DFT results

| crystal | system | functional | remark | energy of reaction of ½F₂ with the oxygen vacancy of charge 0 to give a filled site of charge +1 (Fermi level at the bottom of the conduction band, negative if energetically favourable) [eV] | energy of reaction of ½F₂ with the oxygen vacancy of charge +2 to give a filled site of charge +1 (Fermi level at the bottom of the conduction band, negative if energetically favourable) [eV] |
|---|---|---|---|---|---|
| F occupying the oxygen site in a-InGaZnO₄ cooled from the melt at 270 K/ps | in place of an O atom that was bonded to two Zn (1.87, 1.98 Å) and two In (2.08, 2.22 Å) | r2SCAN | a learned potential made the glass; not checked against measurements; one site in one model | -4.64 | -4.82 |